First-principles data

| crystal | method | remark | energy of the substitutional C above the most stable state of C there [eV] | energy of the interstitial C above the most stable state of C there [eV] |
|---|---|---|---|---|
| C grain boundary diffusion along the Σ9 (221)[1-10] symmetric tilt boundary in fcc Rh | r2SCAN | this method missed its lab check | 1.27 | 0.00 |